Computed values

compound; space group; case; functional; remark; defect formation energy [eV]
HfWTi2O8; C2; neutral hafnium self-interstitial, 36-atom cell, μ_i = μ_i(pure element); DFT (PBEsol); doubtful; -0.3
Al7P5As2; Cm; neutral P-on-Al antisite (site 2 of 7), 42-atom cell, from the pure elements; DFT (PBEsol); doubtful; 2.7
SrLaAg2Ge2; P-3m1; neutral hydrogen interstitial, 24-atom cell, μ_i = μ_i(pure element); DFT (PBEsol); -; -0.5
MgLa2CBi; P4/mmm; neutral boron interstitial, 40-atom cell, μ_i = μ_i(pure element); hybrid DFT (HSE06); doubtful: it includes the strain energy of another functional's geometry; 2.3